Compound	Space group	Case	Method	Result
SbI4	Imma	Pb dopant on a Sb site, 1 in 6	PBEsol+D3(BJ)	density of states within about 0.4 eV of the Fermi level 0.647 states/eV per atom
AgPtSr2As2	P-6m2	-	PET-OMat-S (machine-learned potential)	volume 24.9 Å³/atom
AlB2P3	P3m1	(11-20) slab, 8.5 Å film	DFT (PBE)	theoretical smallest direct gap 0.815 eV
VMoN2	P63/mmc	(11-20) surface, 6.9 Å film	r2SCAN meta-GGA	theoretical band gap 0.00 eV